DFT results

| crystal | symmetry | system | functional | remark | result |
|---|---|---|---|---|---|
| tetragonal MnV$_{2}$O$_{6}$ | P4$_{2}$/mnm | - | r2SCAN+U | - | lowest optical phonon frequency at Γ 93 cm-1 |
| Mg4VO5 | R-3m | temperature: 300 | Boltzmann equation in PET-OMat, on a structure that the potential relaxed and DFT didn't | - | direction-averaged lattice thermal conductivity at 300 K from the phonon BTE with a machine-learning interatomic potential 19.94 W m-1 K-1; largest eigenvalue of the κ$_{l}$ tensor at 300 K (MLIP + BTE) 22.29 W m-1 K-1; lattice contribution to the thermal conductivity at 300 K, minimized over direction (Boltzmann equation, ML interatomic potential) 15.23 W m-1 K-1; ratio of κ$_{L}$ along the most conductive direction to that along the least conductive at 300 K (Boltzmann transport, ML interatomic potential) 1.46; mean lattice contribution to the thermal conductivity at 300 K with all elements monoisotopic (Boltzmann equation, machine-learnt potential) 21.27 W m-1 K-1; average phonon linewidth as a percentage of frequency at 300 K from a BTE calculation with a machine learning potential (MLP) 1.05 % |
| orthorhombic YZr$_{2}$Ni$_{3}$InBi$_{2}$ | Imm2 | temperature: 900, bands: hse06, carriers: electrons, doping: 19 | strained cells' levels (r2SCAN, without spin-orbit coupling) | - | deformation potential constant E$_{1}$ for electrons 0.7 eV |
| Rb2Te2 | P-62m | - | HSE06 hybrid DFT | - | calculated E$_{g}$^dir 1.75 eV; calculated E$_{g}$^SOC 0.95 eV |
| tetragonal TiGeTe | P4/nmm | - | r2SCAN+rVV10 | - | ω$_{p}$ (E ∥ a) 3.53 eV; plasma frequency for light polarized along b 3.53 eV; intraband plasma frequency for c-axis polarisation 1.13 eV; plasma frequency maximized over polarization directions 3.53 eV |
| Mn2Fe3Ni3 | R-3m | - | r2SCAN meta-GGA | - | maximum atomic magnetic moment μ$_{max}$ 3.67 Bohr magnetons; μ$_{0M}$ 2.29 T; magnitude of the spin polarisation P at the Fermi energy 61 %; FM stabilisation energy against the most favourable competing order 44 meV per magnetic atom |
| K2MoO4 | C2/m | gap: G0W0 | G0W0 from r2SCAN | - | calculated minimum direct G0W0 band gap without excitonic effects 7.60 eV |
| ScAsO4 | Cmcm | - | r2SCAN meta-GGA | - | ε$_{inf}$ 3.46; lowest optical phonon frequency at Γ 127 cm-1; maximum zone-center phonon frequency with LO-TO splitting 977 cm-1 |
| orthorhombic TeO$_{2}$ | Fdd2 | (131) slab | r2SCAN meta-GGA | - | surface energy per unit area 0.51 J/m2 |
| orthorhombic Sn$_{2}$Se$_{3}$ | Pnma | - | r2SCAN+rVV10 | - | bulk modulus K 28 GPa |
| orthorhombic Mo$_{3}$NiB$_{3}$ | Cmcm | spin-orbit: if heavy | phonons alone in r2SCAN, at 300 K | - | intrinsic (phonon-limited) resistivity ρ$_{e}$-ph at T = 300 K (r²SCAN plus SOC correction, if any) 23.65 μΩ-cm; electron mean free path λ at 300 K (r2SCAN, with any SOC correction) 6.7 nm |
| monoclinic Ca$_{3}$Pd$_{2}$O$_{6}$ | C2/c | - | r2SCAN meta-GGA | - | bulk modulus K 115 GPa |
| hexagonal Ca$_{3}$Mg$_{6}$Sn$_{2}$Si$_{3}$ | P6$_{3}$/m | (10$\bar{1}$3) slab | r2SCAN meta-GGA | - | surface energy per unit area 0.87 J/m2 |
| orthorhombic Mg$_{2}$CdIn$_{6}$Ge$_{3}$P$_{12}$ | I222 | - | r2SCAN meta-GGA | - | ΔH$_{f}$ -0.35 eV per atom |
| monoclinic ScRuNOF$_{6}$ | Cm | - | optB86b-vdW | - | ΔH$_{f}$ -2.42 eV per atom |
| rhombohedral Nb$_{2}$B$_{2}$C | R$\bar{3}$m | - | r2SCAN meta-GGA | - | average volume per atom 10.0 Å³/atom |
| monoclinic Lu$_{2}$W$_{3}$O$_{12}$ | C2/c | - | r2SCANh | - | net magnetic moment μ 0.00 μB/atom |
| LiMg2Ni4AlO8 | I4/mmm | - | r2SCAN+U | - | D$_{calc}$ 5.16 g/cc; energy above the convex hull of competing phases 4 meV/atom |
| orthorhombic Cs$_{3}$VTe$_{3}$S | Pnma | - | HSE06 hybrid DFT | - | calculated E$_{gap}$ 1.90 eV |
| tetragonal TaMo$_{2}$ | I4/mmm | - | r2SCAN, harmonic | - | frequency of the lowest-lying optic mode at the Brillouin-zone centre (r²SCAN, imaginary taken as negative) 167 cm-1; r2SCAN frequency of the highest-lying Γ phonon before the LO-TO correction 282 cm-1; lowest cell-doubling phonon frequency (r2SCAN, negative if imaginary) 85 cm-1; frequency of the leading phonon instability in r²SCAN (negative, 0 if no mode is unstable) 0 cm-1; highest r2SCAN phonon frequency 282 cm-1; mode-averaged phonon frequency ω$_{avg}$ from the r2SCAN meta-GGA 189 cm-1 |
| trigonal Si$_{31}$C$_{33}$ | P3m1 | - | DD-RSH-CAM | - | calculated E$_{gap}$ 2.76 eV |
| orthorhombic Gd$_{3}$NbO$_{7}$ | Ama2 | - | r2SCAN meta-GGA | the magnetic order is undecided | maximum atomic magnetic moment μ$_{max}$ 6.87 Bohr magnetons; μ$_{0M}$ 0.00 T; FM stabilisation energy against the most favourable competing order -3 meV per magnetic atom |
| orthorhombic ZrWCo | Imma | (101) slab | r2SCAN meta-GGA | - | surface energy per unit area 2.49 J/m2 |
| monoclinic Tl$_{2}$InGaTe$_{4}$ | C2/c | - | Boltzmann equation in r2SCAN+rVV10 | - | mean relative spectral width of the phonon modes at 300 K from Boltzmann transport theory at the r²SCAN level 14.04 % |
| H₆La₂Th | I4/mmm, #139 | - | r2SCAN meta-GGA | - | net magnetic moment μ 0.00 μB/atom |
| orthorhombic AlOF | Pmn2$_{1}$ | - | r2SCAN meta-GGA | - | ΔH$_{f}$ -3.47 eV per atom |
| orthorhombic Sr$_{2}$Bi$_{2}$ZnTi$_{3}$O$_{12}$ | Cmm2 | - | r2SCAN, at 0 K, by one route | - | P$_{sp}$ 125.5 μC/cm² |
| NbV3O6 | R3 | double counting: following, bands: r2scan, kelvin: 600, wavelength: 633 | r2SCAN+DMFT at 600 K with no U on the anions | - | R(633 nm) from DMFT 23 %; DMFT absorption coefficient at 633 nm 15.2 per μm; optical absorption edge of the insulator at α = 5 μm⁻¹ from dynamical mean-field theory 1.1 eV; DMFT-calculated solar absorptivity of the insulator at a film thickness of 200 nm 81 % |
| tetragonal Hf$_{3}$Bi | I$\bar{4}$ | - | Meep, on r2SCAN | - | image contrast of the mask's dense lines 93.7 %; mask ΔBF between two pitches 6.4 nm |
| Y3Pd7Au2 | I4/mmm | - | r2SCAN meta-GGA | - | shear modulus 57 GPa; Young's modulus (Y) 150 GPa |
| rhombohedral Ca$_{6}$La$_{6}$ScGa$_{6}$Al$_{6}$Hf$_{6}$SbO$_{48}$ | R$\bar{3}$ | (11$\bar{2}$0) slab | r2SCAN meta-GGA | - | surface energy per unit area 1.51 J/m2 |
| rhombohedral Hf$_{2}$CN | R$\bar{3}$m | gap: HSE06, wavelength: 220, period: 114, width: 34, height: 171 | Meep, on r2SCAN | - | extinction ratio of the wire-grid polarizer at 220 nm 35.8 dB; transmittance of the wire-grid polarizer at 220 nm 22 % |